First-principles data

We ran r²SCAN-D4//ωB97X-D3(BJ) on the gas-phase dissociation SeH(hmds) → Se(hmds) + H (hmds: bis(trimethylsilyl)amido) (remark: not checked against measurements) and found that its bond dissociation energy at 0 K is 2.73 eV.
When the etch step Br(g) → Br (on the site's own Ge), with none of the surface's bonds parted (the first reaction of Br• near the Ge-Ge dimer bond of (*Ge)2(*GeCl)GeCl) on Ge(100)-(2×1), with one Cl on each dimer atom (1.28 nm² cell) is calculated with RPBE//r²SCAN+rVV10 (remark: not checked against measurements; its electronic state is in doubt; without the halogen atom's spin-orbit coupling), the ΔE_rxn (separated reactants → product) is -0.41 eV.
When Al on Ag's site at the coherent twin boundary on (111) in Ag (space group Fm-3m, cubic) (referenced to the corresponding site in the bulk crystal) is calculated with RPBE on rescaled r²SCAN geometries (VASP) (remark: not checked against measurements), the relative energy of the site with local hexagonal stacking at a distance of 0.0 Å from the middle of the fault is -0.016 eV and the segregation energy in a cubic-stacked layer 2.4 Å from the fault centre is 0.001 eV.
We ran r2SCAN on an O atom (bonded to 3 Ga; 2.59 Å from the defect) at interstitial H (charge -1; as a hydroxyl; nearest metals Zn at 2.4 Å, Ga at 2.4 Å, Ga at 2.4 Å, Ga at 2.5 Å and Ga at 2.7 Å) in amorphous 1:4:1 indium-gallium-zinc oxide (remark: not checked against measurements; a learned potential made the glass; metals trap two of the electrons, and in HSE06 such forms are almost never as stable as charge +1; includes a lasting rearrangement of the glass; without the cell's charged background, about 0.2 eV higher per unit of positive charge; with the core hole its sign may differ) and found that its initial-state O 1s core-level binding energy shift relative to the O average in the defect-free film is 0.64 eV and its initial-state chemical shift of the O 1s XPS binding energy from the same atom's defect-free value is -0.30 eV.
When one CH4 molecule in amorphous-phase As2Se3 (lowest-energy interstitial site of one cell, centre 2.72 Å from the nearest pristine host atom, shortest contact with the host H···Se 3.02 Å) is calculated with PBE0-D3(BJ) on r²SCAN+rVV10 geometries (remark: not checked against measurements; a learned potential made the glass), the E_sol (vs. free gas, < 0 if bound) is -0.33 eV.
When an O atom (of a hydroxyl; neighbours Ga at 1.91 Å (which has 4 O), Ga at 2.12 Å (5 O); H at 0.967 Å; 0.97 Å from the defect) at interstitial H (charge -1; as a hydroxyl; nearest metals Ga at 2.6 Å, Ga at 2.7 Å, In at 2.9 Å, Ga at 3.0 Å and Ga at 3.4 Å) in InGaZnO4 with an amorphous structure is calculated with LAK ΔSCF on r²SCAN geometries (remark: a learned potential made the glass; metals trap two of the electrons, and in HSE06 such forms are almost never as stable as charge +1; includes a lasting rearrangement of the glass; without the cell's charged background, about 0.2 eV higher per unit of positive charge), the O 1s XPS binding energy shift vs. the mean over O atoms in the defect-free film is 1.47 eV.
We ran optB88-vdW//rev-vdW-DF2 on SiCl3N(C(CH3)(NCH(CH3)2))(CH(CH3)2) adsorbed on Ni/Si-terminated NiSi(010) (axes b < a < c) (remark: the same calculation in rev-vdW-DF2 missed its lab check on binding energies; a lower, chelated state may have been missed) and found that its free energy of adsorption with harmonic vibrational contributions at 200 °C and 10 Pa is 0.12 eV, its free energy of adsorption with harmonic vibrational contributions at 300 °C and 10 Pa is 0.44 eV and its free energy of adsorption with harmonic vibrational contributions at 400 °C and 10 Pa is 0.77 eV.
We ran r²SCAN ΔSCF on r²SCAN+rVV10 geometries on an O atom (bonded to O, and to As of the surface) of intact adsorbed O2 on pristine GaAs(110) (coverage = 0.74/nm2) (remark: not checked against measurements; a bond of the surface opens) and found that its initial-state term of ΔE_B(O 1s) relative to O attached to 2 H in H2O gas is 2.02 eV.
We ran r²SCAN+rVV10 on the band of the bend of OH bonded to Si (mixed with the Si-O stretch of OH bonded to Si; motion of the slab's own bonds; 2 modes per cell) at the reacting site before the step O-H* + MoCl5 → O-MoCl4* + HCl on (101)-oriented alpha-cristobalite SiO2 with 4.9 Q3 Si-OH surface sites per nm² (supercell cross-section 1.6 nm²) (remark: such values missed their lab check in r2SCAN+rVV10) and found that its intensity-weighted centroid of the harmonic frequencies is 984 cm⁻¹.
When an O atom (bonded to 2 In and 2 Zn; 2.56 Å from the defect) at two interstitial H from a split H2 (charge 0; as one H on metal and a hydroxyl; the metals nearest to either H are Zn at 1.6 Å, Zn at 1.7 Å, Zn at 2.5 Å, Zn at 2.5 Å and In at 2.7 Å) in amorphous indium zinc oxide with an atomic In:Zn ratio of 1:3 is calculated with HSE06 on r²SCAN geometries (remark: such values missed their lab check; a learned potential made the glass; includes a lasting rearrangement of the glass), the ¹⁷O quadrupolar coupling constant C_Q is 5.89 MHz.
We ran rev-vdW-DF2 on an ordered monolayer of the phosphonic acid C11H25O3P (R-PO(OH)2 → RPO3H* + ½ H2, R = undecyl) on unmodified platinum (111) (remark: this kind of calculation missed its lab check; at one density or more, includes a rearrangement of the surface) and found that its coverage Γ of lowest E per molecule (tested at 3.75, 4.28 and 5) is 3.75 molecules/nm².
When gaseous MnCp(CO)2(CNMe) (name: dicarbonyl(cyclopentadienyl)(methyl isocyanide)manganese) is calculated with B2GP-PLYP-D3(BJ)//ωB97X-D3(BJ) (remark: not checked against measurements; spin-contaminated; the ion is at best metastable; a dipole-bound anion wouldn't show in this basis), the adiabatic electron affinity E_ea is -0.58 eV.
We ran r2SCAN on an O atom (bonded to 2 In and 1 Ga at 1.86 to 2.12 Å) in amorphous indium gallium oxide with an atomic In:Ga ratio of 1:2 (undefected host, quenched structure no. 6) (remark: such values missed their lab check; a learned potential made the glass) and found that its ¹⁷O quadrupolar coupling constant C_Q is 5.46 MHz and its EFG asymmetry parameter η is 0.08.
When a single Ta atom adsorbed at a close-packed step of Cu(100) is calculated with transition-state theory on r²SCAN+rVV10 (remark: this method missed its lab check on barriers; the adatom is metastable, as it's lower once it enters or rearranges the surface; functionals disagree on its spin), the per-path rate constant for hopping along the foot of the step at 25 °C is 650000 s⁻¹, the per-path rate constant for hopping along the foot of the step at 100 °C is 1.3e+07 s⁻¹, the per-path rate constant for hopping along the foot of the step at 250 °C is 4.1e+08 s⁻¹ and the per-path rate constant for hopping along the foot of the step at 400 °C is 2.8e+09 s⁻¹.
When the reaction CH3CH2I* → CH2CH2I* + H* on Mo(110) precovered with 3.6 PF3 per nm² (1.12 nm² cell) is calculated with RPBE//rev-vdW-DF2 (remark: the saddle is mainly another motion than the bond's breaking; further bonds break past the saddle), the E_TS − E_IS, with the adsorbed reactant as initial state is 0.50 eV and the reverse activation barrier from the separately adsorbed products is 0.46 eV.
When Ta on Si's site in ZrSiO4 (space group I41/amd) is calculated with DD-RSH-CAM (remark: spin-orbit coupling matters here, and is left out; less sure for a partly filled d or f shell; a charge may not be stable; the carriers may be the host's own; this method missed its lab check), the E(3-/4-) - E_VBM is 7.58 eV and the E_CBM - E(3-/4-) is 0.42 eV.
When interfacial Ta at coincident Cu(001)/TiN(001) (solute coverage 1 atom per 0.83 nm², 13:9 coincidence cell, 33.7° rotation, TiN strained 1.5% and 1.5%) is calculated with PBEsol (remark: not checked against measurements; an idealized interface, with no sites tried inside the TiN), the lowest segregation energy, referenced to a substitutional site in bulk Cu (negative values favour segregation) is -1.39 eV.
When Co substituting for N in TaN (space group P-62m, hexagonal) (element-rich limits at μ_i = μ_i(pure element) or where a vacancy formation energy reaches zero, other compounds neglected) is calculated with r2SCAN (remark: not checked against measurements; may not be converged with the cell's size), the heat of solution of bulk cobalt at the Ta-rich limit is 3.96 eV and the heat of solution of bulk cobalt at the N-rich limit is 6.66 eV.
When CCCC(CF)O adsorbed on the Al/Cu-terminated (101) surface of θ-CuAl2 is calculated with rev-vdW-DF2 (remark: the surface itself rearranges), the total net Bader charge summed over the adsorbate atoms is -4.42 e, the adsorption-induced work function change at a coverage of one adsorbate per 1.41 nm² is 0.16 eV and the highest unscaled harmonic adsorbate frequency ω_max is 1334 cm⁻¹.
We ran ωB97M-V/SMD//B3LYP-D4 on the aqueous cleavage of the Si-N bond of Si(OSiH3)3-NHSiH3 (a cluster model of silicon oxynitride) by H3PO4 with H3O⁺ (3 further explicit waters, etchant at 1 mol/L, its parts already together, associative path) (remark: this method missed its lab check) and found that its ΔG(separated reactants → reactant complex) at 25 °C is 33.6 kJ/mol, its Gibbs free energy change at 25 °C from the separated reactants to transition state 1 (Si-O bond-forming step) is 37.7 kJ/mol, its ΔG_IM relative to the sum of the isolated reactants (adduct intermediate, T = 25 °C) is 12.8 kJ/mol, its ΔG of TS2 vs. separated reactants (Si–N cleavage, 25 °C) is 24.9 kJ/mol and its ΔG of the product complex vs. separated reactants (25 °C) is -35.8 kJ/mol.
When the aqueous cleavage of the Si-C bond of SiF3-CH=CH2 (a cluster model of a low-k film, as made or after a plasma) by HF2⁻ (3 further explicit waters, etchant at 1 mol/L, associative path) is calculated with ωB97M-V/SMD//B3LYP-D4 (remark: this method missed its lab check; no saddle was found, so a constrained structure stands in for it), the Gibbs free energy change at 25 °C from the separated reactants to transition state 1 (Si-F bond-forming step) is 29.5 kJ/mol.
When an O atom (neighbours Ga at 1.79 Å (which has 4 O), In at 2.01 Å (5 O), Zn at 2.03 Å (5 O); 2.15 Å from the defect) at an O vacancy holding one H (charge +1; as H on metal; the missing O was bonded to 2 In and 2 Ga; nearest metals In at 2.1 Å, Ga at 2.2 Å, Ga at 2.4 Å, In at 2.5 Å and Zn at 2.9 Å) in amorphous In-Ga-Zn oxide (In:Ga:Zn = 2:3:1) is calculated with HSE06 on r²SCAN geometries (remark: such values missed their lab check; a learned potential made the glass), the ¹⁷O quadrupolar coupling constant C_Q is -4.68 MHz and the EFG asymmetry parameter η is 0.75.
When Ru(C6H6)(chd) adsorbed on Ru(0001) precovered with 7.5 CO per nm² (1.59 nm² cell, chd: 1,3-cyclohexadiene) is calculated with rev-vdW-DF2, the d_min(C–Ru), adsorbate C to surface Ru is 2.26 Å, the r_max(Ru–C), adsorbate-internal bonds is 2.30 Å and the maximum C-C bond length within the adsorbate is 1.54 Å.
When a Ni interstitial in monoclinic HfO2 (space group P2_1/c, monoclinic) (M_tot = 0 μ_B at q = +2, M_tot = 1 μ_B at q = +1) is calculated with DD-r²SCAN (remark: a lower electronic state was found; the host also self-traps holes; such values missed their lab check), the vertical optical emission energy, defect to valence band, charge +1 before capture is 1.70 eV and the vertical optical ionization energy, hole to the valence band, initial charge state +2 is 4.49 eV.